Simulation summary

With PBEsol, we obtain for a neutral tin monovacancy (next to 5 Ni and 1 Sn) in Ni₇Sn₈ (space group P2/m, No. 10) (supercell of 30 atoms, under nickel-rich conditions) a formation energy of 1.61 eV.

Calculations on a neutral native indium interstitial in Y₃PtAuAgIn₃ (space group P3, No. 143) (27-atom host supercell) with r²SCAN yield an electronic DOS in a window of about ±0.4 eV centered on the Fermi energy of 0.331 states/eV per atom.

With SevenNet-l3i5 (machine-learned potential), we obtain for BaPd₂Ag₄ (space group I4/mmm, No. 139) (remark: without LO-TO splitting) a highest Γ-point phonon frequency of 172 cm⁻¹.

With r²SCAN, we obtain for a neutral Cr vacancy in Mo2CrIr5 (space group Amm2) (32-atom cell, from the pure elements) a formation energy of 2.15 eV.

Calculations on a neutral gallium monovacancy (site 1 of 8) in Ga₈Se₃S₅ (space group P1, No. 1) (supercell size: 32 atoms, reference: pure elements) with r2SCAN+D3(BJ) yield a formation energy of 3.59 eV.

Calculations on MgZn₂SSe₂ (space group Imm2, No. 44) with r2SCAN+D3(BJ)-ATM yield a calculated bandgap of 2.40 eV.

With EAM (force field), we obtain for Co3PdNi (space group R3m) a Hill-averaged shear modulus GH of 58.36 GPa, an E_Hill of 157.1 GPa, an elastic stiffness constant C11 of 268.4 GPa, an elastic stiffness constant C12 of 129.7 GPa, an elastic stiffness constant C13 of 110.4 GPa and an elastic stiffness constant C33 of 289.6 GPa.

With PBEsol, we obtain for Mg₃TiNi₄ (space group P4/mmm, No. 123) an electronic DOS in a window of about ±0.2 eV centered on the Fermi energy of 0.663 states/eV per atom, a Hill-averaged shear modulus GH of 46.89 GPa, an E_Hill of 122.5 GPa, an elastic stiffness constant C11 of 148.5 GPa, an elastic stiffness constant C12 of 94.59 GPa and an elastic stiffness constant C13 of 86.00 GPa.